Calculated properties

We ran DFT (PBE) on FeLi2S2 (P3m1, #156) and found that its maximum local magnetic moment is 2.87 μ_B, its net magnetization is 0.00 T, its magnitude of the spin polarization at the Fermi level is 0.0 % and its energy of the lowest non-ferromagnetic order relative to the ferromagnetic state is -161 meV per magnetic atom.

We ran DFT (r2SCAN) on NiMn2Mg2As3 (P63/mmc, #194) and found that its maximum local magnetic moment is 3.89 μ_B, its net magnetization is 0.00 T, its magnitude of the spin polarization at the Fermi level is 0.0 % and its energy of the lowest non-ferromagnetic order relative to the ferromagnetic state is -304 meV per magnetic atom.

When Mn4Y2Ba3O11 (I4/mmm, #139) is calculated with DFT (r2SCAN), the maximum local magnetic moment is 3.57 μ_B, the net magnetization is 0.00 T, the magnitude of the spin polarization at the Fermi level is 0.0 % and the energy of the lowest non-ferromagnetic order relative to the ferromagnetic state is -100 meV per magnetic atom.

We ran DFT (r2SCAN) on UO2 (Cmce, #64) and found that its maximum local magnetic moment is 1.70 μ_B, its net magnetization is 0.57 T and its energy of the lowest non-ferromagnetic order relative to the ferromagnetic state is 3 meV per magnetic atom. Experiment gives UO2 (Fm-3m) an ordered moment of 1.82 μB (for U, neutron diffraction).

When V3Fe3O8 (R-3m, #166) is calculated with DFT (r2SCAN), the maximum local magnetic moment is 3.65 μ_B, the net magnetization is 0.55 T and the magnitude of the spin polarization at the Fermi level is 100 %.

We ran DFT (r2SCAN) on Au2Pd3Ni2O8 (P-1, #2) (remark: the magnetic order is undecided) and found that its maximum local magnetic moment is 1.67 μ_B, its net magnetization is 0.11 T and its energy of the lowest non-ferromagnetic order relative to the ferromagnetic state is 0.0 meV per magnetic atom.

When Ru2LaRbO6 (R32, #155) is calculated with DFT (r2SCAN), the maximum local magnetic moment is 1.10 μ_B, the net magnetization is 0.38 T, the magnitude of the spin polarization at the Fermi level is 100 % and the energy of the lowest non-ferromagnetic order relative to the ferromagnetic state is 54 meV per magnetic atom.

We ran r²SCAN+U on VMn2O4 (P41, #76) and found that its maximum local magnetic moment is 4.07 μ_B, its net magnetization is 0.00 T and its energy of the lowest non-ferromagnetic order relative to the ferromagnetic state is -21 meV per magnetic atom.

We ran DFT (r2SCAN) on Eu2Pd2Cd (Immm) and found that its maximum local magnetic moment is 6.84 μ_B, its net magnetization is 1.41 T, its magnitude of the spin polarization at the Fermi level is 41 % and its energy of the lowest non-ferromagnetic order relative to the ferromagnetic state is 21 meV per magnetic atom.

We ran DFT (PBE) on NiLa2O3F2 (Cccm, #66) and found that its maximum local magnetic moment is 1.42 μ_B, its net magnetization is 0.00 T and its energy of the lowest non-ferromagnetic order relative to the ferromagnetic state is -154 meV per magnetic atom.

When CrLiPO4 (P21/m, #11) is calculated with r²SCAN+U+rVV10, the maximum local magnetic moment is 3.10 μ_B, the net magnetization is 0.00 T and the energy of the lowest non-ferromagnetic order relative to the ferromagnetic state is -61 meV per magnetic atom.

We ran r²SCAN+rVV10 on Cr2CBr2 (P-3m1, #164) and found that its maximum local magnetic moment is 2.39 μ_B and its net magnetization is 0.00 T.

We ran DFT (r2SCAN) on InCo13La6 (I4/mcm, #140) and found that its maximum local magnetic moment is 1.89 μ_B, its net magnetization is 0.63 T, its magnitude of the spin polarization at the Fermi level is 24 % and its energy of the lowest non-ferromagnetic order relative to the ferromagnetic state is 10 meV per magnetic atom.

When CuFe(CO3)2 (P-1) is calculated with DFT (r2SCAN) (remark: the magnetic order is undecided), the maximum local magnetic moment is 3.70 μ_B, the net magnetization is 0.00 T and the magnitude of the spin polarization at the Fermi level is 0.0 %.

When IrCoSr2O6 (C2/m, #12) is calculated with r²SCAN+U, the maximum local magnetic moment is 2.62 μ_B, the net magnetization is 0.00 T, the magnitude of the spin polarization at the Fermi level is 0.0 % and the energy of the lowest non-ferromagnetic order relative to the ferromagnetic state is -9 meV per magnetic atom.

We ran DFT (PBE) on OsBa2LiO6 (Fm-3m, #225) and found that its maximum local magnetic moment is 0.22 μ_B, its net magnetization is 0.00 T, its magnitude of the spin polarization at the Fermi level is 0.0 % and its energy of the lowest non-ferromagnetic order relative to the ferromagnetic state is -2.2 meV per magnetic atom.